Relaxed structures from a DFT study of these cases:
- bulk polar (Pca21) Hf0.5Zr0.5O2; ordered alloy, stress-free
- bulk bcc Mo; stress-free
- a shorted capacitor of polar (Pca21) Hf0.5Zr0.5O2 (001) between Mo(110) electrodes; 8 cation planes thick, ordered alloy, bcc Mo strained to fit the film, abrupt single-domain model

They can include metastable forms, forms that only their symmetry keeps from distorting, and reference structures, such as a clean host or a free molecule. Many lattices were held, and may come from another functional. Learned potentials proposed many of the starting structures, and made any amorphous part.

A periodic stack of film and electrode (1 H, 24 Hf, 55 Mo, 96 O and 24 Zr atoms), relaxed in r2SCAN+rVV10 with its third lattice vector free:
200
Lattice="5.2453 0 0 0.0046 15.1053 0 1.5526 2.6773 31.6622" pbc="T T T"
Hf 5.138 5.018 0.02
O 0.827 1.587 0.588
O 3.431 6.012 0.632
O 3.419 11.052 0.646
O 0.798 11.631 0.748
O 3.513 1.002 0.792
O 0.866 6.591 0.829
O 1.451 3.963 1.062
O 4.039 8.608 1.126
O 1.398 9.081 1.147
O 4.084 3.631 1.19
O 4.041 13.639 1.166
O 1.4 14.123 1.168
Hf 0.191 2.569 2.383
Zr 2.763 5.02 2.406
Hf 0.184 7.711 2.448
Zr 2.79 10.069 2.404
Hf 0.199 12.716 2.436
Zr 2.826 15.022 2.47
O 1.94 1.631 3.149
O 4.57 0.969 3.245
O 4.524 6.035 3.178
O 1.905 6.669 3.24
O 4.561 11.051 3.188
O 1.939 11.728 3.208
O 1.172 3.977 3.635
O 3.814 3.661 3.691
O 3.847 8.693 3.686
O 1.22 9.049 3.708
O 3.886 13.69 3.732
O 1.236 14.078 3.728
Zr 2.482 2.614 4.943
Hf 5.084 4.996 4.911
Hf 5.098 10.056 4.944
Zr 2.495 7.668 4.975
Zr 2.478 12.711 5.01
Hf 5.103 15.039 5.004
O 3.342 0.935 5.707
O 0.714 1.633 5.708
O 3.355 5.969 5.693
O 0.719 6.662 5.739
O 3.356 11.014 5.708
O 0.715 11.716 5.726
O 4.075 3.631 6.24
O 1.414 4.007 6.206
O 4.095 8.678 6.232
O 1.448 9.063 6.245
O 4.057 13.688 6.278
O 1.414 14.082 6.271
Hf 5.422 2.598 7.497
Zr 2.773 4.941 7.47
Hf 5.517 7.819 7.475
Zr 2.867 10.046 7.537
Hf 5.454 12.721 7.536
Zr 2.821 15.052 7.548
H 5.389 5.379 7.823
O 4.585 0.933 8.24
O 1.964 1.701 8.185
O 4.684 5.959 8.158
O 2.004 6.701 8.17
O 1.981 11.751 8.208
O 4.618 10.999 8.251
O 1.177 4.054 8.747
O 3.863 3.652 8.788
O 3.951 8.593 8.774
O 1.313 9.08 8.793
O 3.905 13.67 8.804
O 1.254 14.089 8.803
Zr 2.472 2.599 10.062
Zr 2.486 7.635 10.067
Hf 5.116 9.988 10.074
Zr 2.494 12.693 10.078
Hf 5.101 15.023 10.086
Hf 5.095 4.902 10.172
O 0.683 1.66 10.707
O 3.336 5.898 10.672
O 0.697 6.672 10.695
O 3.358 10.954 10.737
O 3.307 15.971 10.684
O 0.732 11.682 10.778
O 4.026 3.541 11.349
O 1.393 3.997 11.325
O 4.051 8.609 11.318
O 1.402 9.018 11.322
O 4.052 13.635 11.341
O 1.409 14.06 11.323
Hf 5.455 2.598 12.619
Zr 2.827 4.941 12.631
Hf 5.45 7.646 12.581
Zr 2.828 9.975 12.596
Hf 5.465 12.687 12.602
Zr 2.825 15.039 12.614
O 2 6.727 13.142
O 2.015 1.702 13.152
O 4.639 5.885 13.153
O 4.657 15.934 13.155
O 4.584 10.986 13.341
O 1.987 11.702 13.272
O 1.283 14.052 13.834
O 3.922 3.537 13.864
O 1.276 4.013 13.862
O 3.91 8.603 13.854
O 1.268 9.034 13.867
O 3.943 13.624 13.878
Zr 2.443 2.635 15.147
Hf 5.072 4.94 15.115
Zr 2.443 7.576 15.1
Hf 5.086 9.928 15.136
Zr 2.549 12.657 15.115
Hf 5.104 15.028 15.09
O 5.883 1.697 15.55
O 3.238 5.81 15.54
O 3.282 15.928 15.535
O 5.878 6.703 15.662
O 0.828 11.607 15.815
O 3.504 11.045 15.984
O 1.411 14.035 16.292
O 3.979 3.539 16.413
O 1.27 4.059 16.422
O 3.949 8.574 16.379
O 1.344 8.974 16.453
O 4.03 13.657 16.491
Hf 5.566 12.703 17.518
Hf 5.423 2.621 17.596
Zr 2.803 15.166 17.559
Zr 2.817 4.8 17.691
Hf 5.367 7.682 17.654
Zr 2.783 9.861 17.676
O 2.106 1.954 17.819
O 4.708 15.884 17.933
O 4.206 6.143 18.05
O 1.557 6.363 18.402
O 1.865 11.534 18.365
O 1.293 14.079 18.726
Mo 2.123 2.309 19.99
Mo 6.063 10.37 20.028
Mo 1.421 7.713 20.127
Mo 3.16 11.846 20.144
Mo 4.86 15.986 20.078
Mo 4.448 3.59 20.172
Mo 1.532 4.968 20.154
Mo 4.119 6.331 20.171
Mo 3.799 9.051 20.157
Mo 5.391 13.186 20.344
Mo 2.562 14.588 20.341
Mo 5.96 2.9 22.264
Mo 3.076 4.282 22.295
Mo 5.497 5.669 22.296
Mo 2.642 7.028 22.309
Mo 5.061 8.393 22.301
Mo 2.186 9.781 22.28
Mo 4.584 11.112 22.305
Mo 1.691 12.461 22.324
Mo 1.165 15.307 22.311
Mo 3.554 16.668 22.28
Mo 4.053 13.889 22.351
Mo 2.139 2.244 24.464
Mo 4.517 3.6 24.477
Mo 1.661 4.949 24.483
Mo 4.068 6.333 24.486
Mo 1.23 7.72 24.482
Mo 3.6 9.074 24.502
Mo 5.981 10.43 24.496
Mo 3.126 11.807 24.491
Mo 5.5 13.189 24.496
Mo 2.605 14.574 24.488
Mo 4.986 15.974 24.469
Mo 4.044 13.87 26.637
Mo 6.465 15.265 26.637
Mo 3.584 16.624 26.632
Mo 5.942 2.92 26.677
Mo 3.096 4.294 26.686
Mo 5.488 5.619 26.695
Mo 2.607 6.981 26.652
Mo 4.993 8.363 26.683
Mo 2.17 9.798 26.717
Mo 4.534 11.148 26.703
Mo 1.656 12.498 26.718
Mo 3.686 9.031 28.716
Mo 4.98 15.845 28.679
Mo 2.245 17.364 28.682
Mo 6.495 7.71 28.773
Mo 5.449 13.283 28.762
Mo 4.569 3.489 28.922
Mo 3.995 6.213 28.866
Mo 5.963 10.329 28.944
Mo 3.109 11.986 28.892
Mo 2.551 14.558 28.887
Mo 1.506 4.814 28.95
O 2.918 7.667 30.138
O 5.704 6.396 30.27
O 4.952 11.874 30.265
O 2.268 16.137 30.404
O 4.871 17.015 30.44
O 2.192 11.026 30.49
Hf 6.623 17.685 31.537
Zr 4.156 5.222 31.608
Zr 4.009 10.344 31.552
Hf 6.638 12.701 31.581
Zr 3.987 15.399 31.559
